Computed values

Formula & Space group & Case & Method & Remark & Result \\
\hline
WO3 & P21/c & arsenic incorporated on the tungsten sublattice (As_{W}) & r2SCAN meta-GGA & this charge state isn't settled & distance between As and its nearest neighbor O in the +3 charge state 1.67 Å; off-centre displacement of the As atom at charge +3 0.63 Å; distance between As and its nearest neighbor O in the +2 charge state 1.69 Å; off-centre displacement of the As atom at charge +2 0.76 Å; distance between As and its nearest neighbor O in the -1 charge state 1.74 Å; off-centre displacement of the As atom at charge -1 0.04 Å \\
cubic CeO2 & - & arsenic interstitial (As_{i}) & HSE06 hybrid DFT & - & distance between As and its nearest neighbor O in the +5 charge state 1.72 Å; distance between As and its nearest neighbor O in the +3 charge state 1.90 Å; distance between As and its nearest neighbor O in the +2 charge state 1.92 Å; distance between As and its nearest neighbor O in the 0 charge state 1.78 Å; distance between As and its nearest neighbor O in the -1 charge state 1.81 Å \\
ferroelectric LiTaO3 & R3c & As on Li's site & r2SCAN meta-GGA & - & distance between As and its nearest neighbor O in the +4 charge state 1.82 Å; off-centre displacement of the As atom at charge +4 0.25 Å; distance between As and its nearest neighbor O in the +2 charge state 2.00 Å; off-centre displacement of the As atom at charge +2 0.13 Å \\
Pb2ZrTiO6 & R3m & As on Pb's site, on the 3a site with 9 O neighbours at a mean 2.77 Å & HSE06 hybrid DFT & this charge state isn't settled & distance between As and its nearest neighbor O in the -1 charge state 1.88 Å; off-centre displacement of the As atom at charge -1 0.51 Å \\
cubic SrTiO3 & Pm-3m & As on O's site & r2SCAN meta-GGA & - & distance between As and its nearest neighbor O in the +5 charge state 1.87 Å; off-centre displacement of the As atom at charge +5 0.73 Å; distance between As and its nearest neighbor O in the +3 charge state 1.83 Å; off-centre displacement of the As atom at charge +3 0.75 Å; distance between As and its nearest neighbor O in the +1 charge state 1.92 Å; off-centre displacement of the As atom at charge +1 0.17 Å \\
YAG (Y3Al5O12) & Ia-3d & As on Al's site, on the 16a site with 6 O neighbours at a mean 1.92 Å & r2SCAN meta-GGA & - & distance between As and its nearest neighbor O in the +2 charge state 1.84 Å; off-centre displacement of the As atom at charge +2 0.00 Å; distance between As and its nearest neighbor O in the 0 charge state 2.09 Å; off-centre displacement of the As atom at charge 0 0.01 Å \\